Formula & System & Functional & Remark & Result \\
\hline
amorphous indium gallium zinc oxide with an atomic ratio of In:Ga:Zn = 3:2:1 & O atom (bonded to 3 In and 1 Ga; 2.59 Å from the defect) at interstitial H (charge -1; as a hydroxyl; nearest metals In at 2.6 Å, Ga at 2.6 Å, In at 2.6 Å, In at 2.6 Å and Ga at 2.9 Å) & LAK on r2SCAN geometries & such values missed their lab check; a learned potential made the glass; it may ionize in a larger cell; metals trap two of the electrons, and in HSE06 such forms are almost never as stable as charge +1 & quadrupole coupling C_Q of ¹⁷O -2.82 MHz \\
amorphous indium gallium zinc oxide with an atomic ratio of In:Ga:Zn = 5:1:6 & O atom (bonded to 1 In and 3 Zn; 3.32 Å from the defect) at an O vacancy (charge 0; the missing O was bonded to 4 Zn; nearest metals Zn at 1.6 Å, Zn at 1.6 Å, Zn at 1.7 Å, Zn at 2.1 Å and Ga at 3.5 Å) & LAK on r2SCAN geometries & such values missed their lab check; a learned potential made the glass & quadrupole coupling C_Q of ¹⁷O 2.20 MHz \\
amorphous In-Ga oxide (In:Ga = 1:2) & O atom (of a hydroxyl; neighbours Ga at 1.93 Å (which has 5 O), In at 2.41 Å (7 O); H at 0.971 Å; 0.97 Å from the defect) at interstitial H (charge +1; as a hydroxyl; nearest metals Ga at 2.3 Å, In at 2.7 Å, Ga at 3.1 Å, In at 3.3 Å and Ga at 3.3 Å) & HSE06 on r2SCAN geometries & such values missed their lab check; a learned potential made the glass; the sign means little, as η is near 1 & quadrupole coupling C_Q of ¹⁷O 6.35 MHz; field-gradient asymmetry η 0.99 \\
Ga2O3 (amorphous) & O atom (bonded to 2 Ga; 3.75 Å from the defect) at interstitial H (charge -1; as a hydroxyl; nearest metals Ga at 2.4 Å, Ga at 2.5 Å, Ga at 2.7 Å, Ga at 2.7 Å and Ga at 2.8 Å) & r2SCAN & such values missed their lab check; a learned potential made the glass; metals trap two of the electrons & quadrupole coupling C_Q of ¹⁷O -5.69 MHz; field-gradient asymmetry η 0.26 \\
amorphous indium gallium zinc oxide with an atomic ratio of In:Ga:Zn = 2:3:1 & O atom (bonded to 2 In and 1 Ga at 1.86 to 2.14 Å) (the 3rd highest in coupling of 3 such), pristine, quenched model 3 & r2SCAN & such values missed their lab check; a learned potential made the glass & quadrupole coupling C_Q of ¹⁷O 3.73 MHz; field-gradient asymmetry η 0.40 \\
amorphous In-Ga-Zn oxide (In:Ga:Zn = 1:1:4) & O atom (bonded to 1 In, 2 Ga and 1 Zn at 1.91 to 2.28 Å), defect-free, quenched sample 6 & r2SCAN & such values missed their lab check; a learned potential made the glass & quadrupole coupling C_Q of ¹⁷O 2.49 MHz; field-gradient asymmetry η 0.69 \\
amorphous indium gallium zinc oxide with an atomic ratio of In:Ga:Zn = 1:4:1 & O atom (bonded to 3 Ga; 1.62 Å from the defect) at interstitial H (charge -1; as a hydroxyl; nearest metals Zn at 2.4 Å, Ga at 2.4 Å, Ga at 2.4 Å, Ga at 2.5 Å and Ga at 2.7 Å) & LAK on r2SCAN geometries & such values missed their lab check; a learned potential made the glass; metals trap two of the electrons, and in HSE06 such forms are almost never as stable as charge +1; includes a lasting rearrangement of the glass & quadrupole coupling C_Q of ¹⁷O 4.92 MHz \\
amorphous indium gallium zinc oxide with an atomic ratio of In:Ga:Zn = 1:1:2 & O atom (of a hydroxyl; neighbours Ga at 1.93 Å (which has 4 O), Zn at 2.06 Å (4 O), In at 2.31 Å (6 O); H at 0.982 Å; 0.98 Å from the defect) at interstitial H (charge +1; as a hydroxyl; nearest metals Ga at 2.4 Å, Zn at 2.5 Å, Ga at 2.7 Å, Zn at 2.8 Å and In at 2.9 Å) & LAK on r2SCAN geometries & such values missed their lab check; a learned potential made the glass & quadrupole coupling C_Q of ¹⁷O -6.01 MHz; field-gradient asymmetry η 0.12 \\
amorphous In-Zn oxide (In:Zn = 1:2) & O atom (bonded to 1 In and 3 Zn at 1.96 to 2.23 Å), defect-free, quenched sample 5 & r2SCAN & such values missed their lab check; a learned potential made the glass & quadrupole coupling C_Q of ¹⁷O 3.79 MHz; field-gradient asymmetry η 0.18 \\
In2O3 (amorphous) & O atom (bonded to 4 In; 2.97 Å from the defect) at interstitial H (charge -1; as a hydroxyl; nearest metals In at 2.5 Å, In at 2.6 Å, In at 2.7 Å, In at 2.9 Å and In at 3.0 Å) & HSE06 on r2SCAN geometries & such values missed their lab check; a learned potential made the glass; it may ionize in a larger cell; metals trap two of the electrons, and in HSE06 such forms are almost never as stable as charge +1 & quadrupole coupling C_Q of ¹⁷O -1.36 MHz \\
amorphous indium gallium zinc oxide with an atomic ratio of In:Ga:Zn = 3:1:2 & O atom (bonded to 3 In and 2 Zn; 4.00 Å from the defect) at an O vacancy holding one H (charge -1; as H on metal; the missing O was bonded to 1 In and 2 Zn; nearest metals Zn at 1.8 Å, In at 1.9 Å, Zn at 1.9 Å, In at 3.1 Å and Ga at 3.5 Å) & HSE06 on r2SCAN geometries & such values missed their lab check; a learned potential made the glass; it may ionize in a larger cell; metals trap two of the electrons, and in HSE06 such forms are almost never as stable as charge +1; the sign means little, as η is near 1 & quadrupole coupling C_Q of ¹⁷O 1.88 MHz \\
amorphous In-Zn oxide (In:Zn = 2:1) & O atom (bonded to 2 In and 2 Zn; to 2 In and 1 Zn without the defect; 2.96 Å from the defect) at two interstitial H from a split H2 (charge 0; as one H on metal and a hydroxyl; the metals nearest to either H are Zn at 1.6 Å, Zn at 1.7 Å, In at 2.6 Å, Zn at 2.6 Å and In at 2.6 Å) & LAK on r2SCAN geometries & such values missed their lab check; a learned potential made the glass & quadrupole coupling C_Q of ¹⁷O 3.28 MHz \\
amorphous gallium zinc oxide with an atomic Ga:Zn ratio of 5:1 & O atom (bonded to 3 Ga at 1.86 to 1.89 Å), pristine, quenched model 3 & HSE06 on r2SCAN geometries & such values missed their lab check; a learned potential made the glass & quadrupole coupling C_Q of ¹⁷O 6.09 MHz \\
amorphous indium gallium oxide with an atomic In:Ga ratio of 1:5 & O atom (bonded to 2 In and 1 Ga at 1.82 to 2.19 Å), pristine, quenched model 5 & HSE06 on r2SCAN geometries & such values missed their lab check; a learned potential made the glass & quadrupole coupling C_Q of ¹⁷O 5.18 MHz \\
amorphous indium zinc oxide with an atomic In:Zn ratio of 1:1 & O atom (bonded to 2 In and 2 Zn; 2.51 Å from the defect) at an O vacancy with one H 2.0 Å away (charge -1; as H on metal; the missing O was bonded to 1 In and 3 Zn; the metals nearest to the vacant site are In at 1.6 Å, Zn at 1.9 Å, Zn at 2.1 Å, Zn at 2.6 Å and Zn at 3.3 Å) & HSE06 on r2SCAN geometries & such values missed their lab check; a learned potential made the glass; it may ionize in a larger cell; metals trap two of the electrons, and in HSE06 such forms are almost never as stable as charge +1 & quadrupole coupling C_Q of ¹⁷O -3.49 MHz \\
amorphous indium gallium oxide with an atomic In:Ga ratio of 1:1 & O atom (bonded to 1 In and 2 Ga; 2.86 Å from the defect) at an O vacancy (charge +2; the missing O was bonded to 3 In and 1 Ga; nearest metals In at 2.4 Å, In at 2.4 Å, Ga at 2.5 Å, In at 2.6 Å and Ga at 3.1 Å) & HSE06 on r2SCAN geometries & such values missed their lab check; a learned potential made the glass; includes a lasting rearrangement of the glass & quadrupole coupling C_Q of ¹⁷O 3.29 MHz \\
low-density a-InGaZnO4 model with ρ = 5.24 g·cm⁻³ & O atom (bonded to 2 Ga and 1 Zn; 3.48 Å from the defect) at an O vacancy (charge +2; the missing O was bonded to 1 In, 1 Ga and 1 Zn; nearest metals Zn at 1.8 Å, In at 2.3 Å, Ga at 2.5 Å, Ga at 3.5 Å and In at 4.0 Å) & r2SCAN & such values missed their lab check; a learned potential made the glass; includes a lasting rearrangement of the glass & quadrupole coupling C_Q of ¹⁷O 5.31 MHz; field-gradient asymmetry η 0.04 \\
amorphous indium gallium zinc oxide with an atomic ratio of In:Ga:Zn = 4:2:3 & O atom (bonded to 3 In and 1 Zn; 2.79 Å from the defect) at an O vacancy with one H 3.4 Å away (charge -1; as H on metal; the missing O was bonded to 1 In, 1 Ga and 2 Zn; the metals nearest to the vacant site are In at 1.4 Å, In at 2.1 Å, In at 2.1 Å, Zn at 3.0 Å and Ga at 3.4 Å) & r2SCAN & such values missed their lab check; a learned potential made the glass; metals trap two of the electrons, and in HSE06 such forms are almost never as stable as charge +1 & quadrupole coupling C_Q of ¹⁷O 3.88 MHz; field-gradient asymmetry η 0.47 \\
amorphous gallium zinc oxide with an atomic Ga:Zn ratio of 1:5 & O atom (bonded to 2 Ga and 1 Zn at 1.85 to 1.97 Å), pristine, quenched model 5 & HSE06 on r2SCAN geometries & such values missed their lab check; a learned potential made the glass & quadrupole coupling C_Q of ¹⁷O 5.64 MHz \\
amorphous indium gallium zinc oxide with an atomic ratio of In:Ga:Zn = 5:1:3 & O atom (bonded to 3 In and 1 Zn; 3.69 Å from the defect) at interstitial H (charge +1; as a hydroxyl; nearest metals Ga at 2.3 Å, In at 2.5 Å, Ga at 2.8 Å, In at 2.9 Å and Zn at 3.0 Å) & LAK on r2SCAN geometries & such values missed their lab check; a learned potential made the glass; includes a lasting rearrangement of the glass & quadrupole coupling C_Q of ¹⁷O 2.17 MHz \\
amorphous gallium zinc oxide with an atomic Ga:Zn ratio of 1:1 & O atom (bonded to 2 Ga and 1 Zn; 3.07 Å from the defect) at an O vacancy holding one H (charge +1; as H on metal; the missing O was bonded to 2 Ga and 1 Zn; nearest metals Ga at 1.8 Å, Zn at 2.0 Å, Ga at 3.1 Å, Ga at 3.5 Å and Zn at 3.6 Å) & LAK on r2SCAN geometries & such values missed their lab check; a learned potential made the glass & quadrupole coupling C_Q of ¹⁷O 4.29 MHz \\
amorphous gallium zinc oxide with an atomic Ga:Zn ratio of 2:1 & O atom (bonded to 1 Ga and 2 Zn; 3.69 Å from the defect) at an O vacancy (charge +2; the missing O was bonded to 3 Ga; nearest metals Ga at 2.7 Å, Ga at 2.7 Å, Ga at 3.3 Å, Zn at 3.3 Å and Ga at 3.3 Å) & LAK on r2SCAN geometries & such values missed their lab check; a learned potential made the glass & quadrupole coupling C_Q of ¹⁷O 4.47 MHz \\
amorphous indium gallium zinc oxide with an atomic ratio of In:Ga:Zn = 1:3:6 & O atom (bonded to 1 In, 1 Ga and 1 Zn; 3.14 Å from the defect) at an O vacancy holding one H (charge +1; as H on metal; the missing O was bonded to 1 In, 1 Ga and 2 Zn; nearest metals Zn at 1.9 Å, Zn at 2.0 Å, Ga at 2.4 Å, In at 2.4 Å and Zn at 2.9 Å) & HSE06 on r2SCAN geometries & such values missed their lab check; a learned potential made the glass & quadrupole coupling C_Q of ¹⁷O 3.56 MHz \\
amorphous indium zinc oxide with an atomic In:Zn ratio of 1:5 & O atom (bonded to 2 In and 2 Zn; 3.01 Å from the defect) at an O vacancy holding one H (charge -1; as H on metal; the missing O was bonded to 2 In and 2 Zn; nearest metals Zn at 1.8 Å, In at 2.3 Å, In at 2.4 Å, Zn at 2.7 Å and Zn at 3.6 Å) & HSE06 on r2SCAN geometries & such values missed their lab check; a learned potential made the glass; it may ionize in a larger cell; metals trap two of the electrons, and in HSE06 such forms are almost never as stable as charge +1; the sign means little, as η is near 1 & quadrupole coupling C_Q of ¹⁷O -2.27 MHz \\